Calculations on the dissociation of adsorbed Al(C<sub>2</sub>H<sub>5</sub>)<sub>3</sub> into adsorbed Al(C<sub>2</sub>H<sub>5</sub>)<sub>2</sub> and C<sub>2</sub>H<sub>5</sub> on the Al/Ni-terminated NiAl(110) surface bearing 1.2 N,N'-diisopropylacetamidinate (iPr-amd) per nm² (1.64 nm² cell, iPr-amd: N,N'-diisopropylacetamidinate) with RPBE//rev-vdW-DF2 (remark: an earlier saddle may be higher) yield a transition-state energy relative to the gas-phase reactant of 2.48 eV.
With CCSD(T)//ωB97X-D3(BJ), we obtain for GeH(OH)<sub>3</sub> + H<sub>2</sub>O → Ge(OH)<sub>4</sub> + H<sub>2</sub> (gas-phase protonolysis) an enthalpy change from reactants to products at 298 K of -40.2 kJ mol⁻¹.
Calculations on one H2 molecule on free-standing monolayer 1H-MoSe2 with a vacancy of one Mo and three of its Se neighbours (cut from the upper face) (in its physisorption well on the upper side) with r²SCAN+rVV10 (remark: the defect has reconstructed, with an atom moved to another site; the molecule can also react with the sheet) yield a H–H separation within the guest molecule of 0.745 Å, a displacement of the most displaced sheet atom of 0.01 Å and a total m<sub>spin</sub> of 0.00 μB.
With DFT (r2SCAN), we obtain for a defect pair of In-site Sn and the O self-interstitial in bixbyite indium oxide [Ia-3] (in its lowest form at each charge) (remark: the pair may not be bound; the supercell may bias an open shell's anisotropy; not checked against measurements) a lowest principal value of the defect elastic dipole, q = +2, Fermi energy at the valence-band maximum (expansion positive) of 5.1 eV, a P<sub>2</sub> (principal elastic dipole components ordered P<sub>1</sub> ≤ P<sub>2</sub> ≤ P<sub>3</sub>, positive = expansive), q = +2, E<sub>F</sub> = E<sub>VBM</sub> of 9.0 eV and a largest elastic dipole eigenvalue at charge +2, Fermi energy at the valence-band maximum (positive if the lattice expands) of 14.2 eV.
With LC-ωPBE-D3(BJ)/SMD//B3LYP-D4, we obtain for the breaking of the Si–O bond of Si(OH)<sub>2</sub>–O by HF accompanied by HCl in aqueous solution, in the Si(OH)<sub>2</sub>O(SiH<sub>2</sub>O) ring representing strained SiO<sub>2</sub> (3 further explicit waters, etchant at 1 mol/L, its parts already together, associative path) (remark: this method missed its lab check) a largest free energy barrier at 25 °C measured from the reactants or any preceding minimum of 31.3 kJ mol⁻¹ and a log10 k (Eyring, per bond, k in s⁻¹, 25 °C, 1 M preassociated etchant) of 7.3.
Calculations on a freestanding (01-11) thin film (t = 0.47 nm) of ditantalum nitride [P-3m1] (6 atomic layers, both faces Ta-terminated and cut 0.18 Å above the next N layer, 300 K, current along [11-2-3]) with PBEsol on rescaled r²SCAN geometries (remark: not checked against measurements; very sensitive to the Fermi level) yield a Sharvin conductance per unit width of 4.13 G₀/nm, a ballistic conductance per unit cross-sectional area of 0.686 ×10¹⁵ S/m², a ballistic conductance per unit area normalised by its bulk value of 0.805 and a CRTA conductivity divided by the bulk value at identical τ of 0.405.
With r²SCAN+rVV10, we obtain for the reaction Si-H* + Mg(EtCp)2 → Si-Mg(EtCp)* + EtCpH (ligand exchange on a hydrogen-ended surface) on Si(100)-(2×1), with one H on each dimer atom (1.18 nm² cell) (remark: its k-points omit Γ, so the gap may be too wide) a computed thin-slab band gap with surface states for the starting surface of 1.69 eV, a computed gap between the highest occupied and lowest unoccupied levels of the thin slab at the transition state (surface states included) of 1.68 eV and a computed final-state band gap E<sub>g</sub> of the thin slab (with surface states, without any gas-phase product) of 1.70 eV.
With r²SCAN+rVV10, we obtain for the reaction Nb-O + HCl → Nb-Cl + H-O of one molecule with one Nb-O bond in Nb<sub>2</sub>O<sub>5</sub> in the amorphous state (at one 1.87 Å bond picked for a low product, with the attacked Nb bonded to 5 O, and the leaving O to 2 Nb at an angle of 111° to the bond) (remark: a learned potential made the glass; other bonds change too; the molecule splits at another bond first; the attacked bond doesn't fully break) a zero-point contribution to the energy of reaction (referenced to the isolated molecule and pristine glass) of 0.16 eV.
With DFT (r2SCAN), we obtain for cadmium telluride [F-43m] (in shear on (110) along [001], other stresses relaxed) (remark: on a k-mesh that may miss the band edges) a computed energy gap E<sub>g</sub> at a shearing strain of 17.5% of 0.58 eV, a computed energy gap E<sub>g</sub> at a shearing strain of 21% of 0.46 eV, a computed energy gap E<sub>g</sub> at a shearing strain of 24.5% of 0.30 eV and a computed energy gap E<sub>g</sub> at a shearing strain of 25.4% of 0.24 eV.
Calculations on interstitial H near the interface of nitrided SiO2 on the polar faces of 4H-SiC (0.2 Å into the amorphous SiO2 from interface 2, the C face, (000-1), of 4H-SiC against nitrided SiO2, bonded to 1 N at charge +1, bonded to 1 C at charge -1) with TASK (remark: one site in one model; includes a wider rearrangement of the stack; its rebonding leaves an atom further out short of a bond; the same calculation in HSE06 missed its lab check) yield an effective correlation energy U for defect charge q = 0 of 0.24 eV.
With hybrid DFT (HSE06), we obtain for N on O's site next to Na on Mg's site in MgO [Fm-3m] (in its lowest form at each charge) (remark: the supercell may bias an open shell's anisotropy; not checked against measurements) a hydrostatic strain-induced shift in formation energy for charge state q = +3 at ΔV/V = -1.5%, with E<sub>F</sub> at the valence band maximum of 394 meV, a hydrostatic strain-induced shift in formation energy for charge state q = +3 at ΔV/V = +1.5%, with E<sub>F</sub> at the valence band maximum of -393 meV, a ΔE<sub>f</sub> at -2% biaxial strain in the (001) plane, lowest-energy defect orientation, q = +3, E<sub>F</sub> = E<sub>VBM</sub> of 707 meV, a ΔE<sub>f</sub> at +2% biaxial strain in the (001) plane, lowest-energy defect orientation, q = +3, E<sub>F</sub> = E<sub>VBM</sub> of -747 meV, a strain-induced shift in formation energy for the lowest-energy defect orientation, uniaxial stress along [110], -1% strain, q = +3, E<sub>F</sub> = E<sub>VBM</sub> of 197 meV and a strain-induced shift in formation energy for the lowest-energy defect orientation, uniaxial stress along [110], +1% strain, q = +3, E<sub>F</sub> = E<sub>VBM</sub> of -106 meV.
With r²SCAN+rVV10, we obtain for an unsupported 6-cation-layer (001) slab cleaved from ferroelectric o-ZrO<sub>2</sub> (Pca21) (polar axis c, 1×2 cell, with 2 × (OH⁻ added on the positive face and H⁺ added on the negative face), doped with 1 Be for Zr and 1 O vacancy per 53 Å² cell, dopants in the middle layers) (remark: not checked against measurements; includes a rearrangement of a face) a dopant solution energy per Be atom, wurtzite BeO consumed and monoclinic ZrO<sub>2</sub> released of 1.611 eV per Be.
Calculations on 4-atom Ru cluster on α-cristobalite SiO<sub>2</sub>(101) with 4.9 Cl per 100 Å² (unreacted with the surface) with rev-vdW-DF2 (remark: the same calculation in r2SCAN+rVV10 missed its lab check; may include a change of the surface itself; rests on an intact structure that is metastable against reacting with the surface; the flat form may be barely stable, or a saddle; the flat form isn't level) yield an energy difference between heaped or upright and flat-lying structures (former minus latter) of -0.03 eV.
With hybrid DFT (HSE06), we obtain for Al-site Re in aluminum nitride (net spin 0 μB at charge 0 and 1 μB at charge -1, in a metastable form at charge -1) a configuration-coordinate difference ΔQ between the q = 0 and q = -1 equilibrium geometries of 1.55 amu^½ Å and a max. atomic displacement, 0/-1 of 0.13 Å.
With PBEsol ΔSCF on r²SCAN+rVV10 geometries, we obtain for an O atom (in CO; bonded to C) of the adsorbed product of the step Mo(CO)6 → Mo(CO)5* + CO* on adsorbate-free Co (0001) facet (coverage 1.19 per nm²) (remark: not checked against measurements; the product may have lower forms) an O 1s XPS chemical shift (work function of the adsorbate-free surface added) from O bound to C in gas-phase molybdenum hexacarbonyl of -3.94 eV.
Calculations on gaseous GeH(NH2)3 (name: triaminogermane) with binary-encounter-Bethe (BEB) theory on G0W0 levels//ωB97X-D3(BJ) (remark: not checked against measurements) yield an electron ionization (EI) cross-section peak energy of 73 eV.